A Cl substitutional on B in Ni2PdB in Cmcm (sublattice concentration 1/6) was studied in DFT-r2SCAN, where its substitution energy equals 2.87 eV. Within PET-OMat-S (machine-learned potential), a Ni substitutional on Si in TiZr4ScSi4 in P4/m (sublattice concentration 1/16) is found to have a substitution energy of 1.54 eV. A Cd substitutional on Al in AlFeCo2 in Fm-3m (sublattice concentration 1/8) was studied in DFT-PBEsol, where its substitution energy equals 2.48 eV. Within DFT-HSE06, a Zn substitutional on Pd in PdRhSrP2 in I-4m2 (sublattice concentration 1/5) (remark: doubtful: it includes the strain energy of another functional's geometry) is found to have a substitution energy of 0.94 eV. Sr substituting for Ba in BaPt4Si4 in I4/m (1 in 4) was studied in DFT-r2SCAN, where its substitution energy equals 0.05 eV. A Rh substitutional on Si in zinc orthosilicate phase II (sublattice concentration 1/6) was studied in r2SCAN-L (remark: doubtful: it includes the strain energy of another functional's geometry), where its substitution energy equals 8.66 eV. Within DFT-PBEsol, S substituting for Se in CdInAlSe4 in I-4 (1 in 20) is found to have a substitution energy of -0.22 eV. A S substitutional on O (next to 1 Fe) in FeNaK2O3 in Cmme (sublattice concentration 1/12) was studied in DFT-HSE06 (remark: doubtful), where its substitution energy equals 1.16 eV.